First-principles data

When the Zr-Ir-Zn-In compound ZrIrZnIn (F-43m, #216) (+1% [110] uniaxial strain) is calculated with DFT-HSE06, the strain-induced change in total energy is 0.266 meV/atom and the uniaxial stress (tension positive) is 0.534 GPa.